Calculated properties

ScGa2AlN4 (P3m1) (+3.6% biaxial strain in the (0001) plane) was studied in PBE, where its cell parameter a equals 3.384 Å, its c-axis length equals 10.29 Å, its density equals 4.354 g/cm3, its mean nearest-neighbour distance equals 1.981 Å, its minimum first-shell coordination distance d$_{min}$ of N equals 1.887 Å and its longest N bond length in the first coordination shell equals 2.153 Å.
tetragonal ordered CdS$_{0.5}$Se$_{0.5}$ (P-4m2) (-2.4% biaxial strain in the (001) plane) was studied in PBE, where its cell parameter a equals 4.175 Å, its c-axis length equals 6.248 Å, its density equals 5.122 g/cm3, its mean nearest-neighbour distance equals 2.586 Å, its minimum first-shell coordination distance d$_{min}$ of Cd equals 2.565 Å and its longest Cd bond length in the first coordination shell equals 2.651 Å.
Within r²SCAN, orthorhombic Si$_3$GeSn$_2$ (Imm2) is found to have a cell parameter a of 4.099 Å, a lattice constant b of 4.129 Å, a c-axis length of 17.69 Å, a density of 4.374 g/cm3, a mean nearest-neighbour distance of 2.481 Å and a minimum first-shell coordination distance d$_{min}$ of Ge of 2.444 Å.
Within PBE+D3(BJ), orthorhombic zirconium tungsten molybdenum sulfide ZrWMo$_2$S$_8$ (Pmm2) (+1% uniaxial strain along [100]) is found to have a cell parameter a of 3.261 Å, a lattice constant b of 11.97 Å, a c-axis length of 5.620 Å, a density of 5.475 g/cm3, a mean nearest-neighbour distance of 2.425 Å and a minimum first-shell coordination distance d$_{min}$ of S of 2.409 Å.